First-principles data

tetragonal Mn$_2$TiGa (P4/mmm) was studied in DFT (r2SCAN), where its largest atomic moment equals 2.63 μB, its magnetisation equals 0.76 T and its size of the spin polarisation at Fermi level equals 23 %.
Within DFT (r2SCAN), rhombohedral Mn$_3$CoSi$_4$ (R3) is found to have a largest atomic moment of 2.11 μB, a magnetisation of 0.79 T, a size of the spin polarisation at Fermi level of 57 % and a lead of parallel spins over the best other order of 34 meV per magnetic atom.
cubic CsCrN$_2$ (Fd-3m) was studied in DFT (r2SCAN), where its largest atomic moment equals 0.99 μB, its magnetisation equals 0.17 T, its size of the spin polarisation at Fermi level equals 81 % and its lead of parallel spins over the best other order equals 29 meV per magnetic atom.
monoclinic CuV$_4$O$_{11}$ (Cm) was studied in hybrid DFT (HSE06) (remark: the magnetic order is undecided), where its largest atomic moment equals 0.76 μB, its magnetisation equals 0.06 T and its lead of parallel spins over the best other order equals 0.0 meV per magnetic atom.